Computed values

When NbTi2RuN4 [P3m1, no. 156] is calculated with AM05, the density of states within about 0.2 eV of the Fermi level is 0.668 states/eV per atom.